[LDA] K4ZnAsP (R3m): electron effective mass = 0.24 electron masses
[TASK] LaBiO3 (P2_1/c): electron effective mass = 0.75 electron masses